With B2GP-PLYP-D3(BJ)//ωB97X-D3(BJ), we obtain for electron-attachment-induced dissociation of gaseous ZrCl into Cl⁻ and a neutral zirconium atom (remark: not checked against measurements; a ground state's spin is unsure; an atom's spin-orbit lowering may be too small) a thermochemical threshold energy at 0 K of 1.11 eV.

With CCSD(T)//ωB97X-D3(BJ), we obtain for the gas-phase dissociative ionization e⁻ + MgMe(OH) → MgMe⁺ + OH + 2 e⁻ (remark: not checked against measurements) a thermochemical threshold energy at 0 K of 11.42 eV.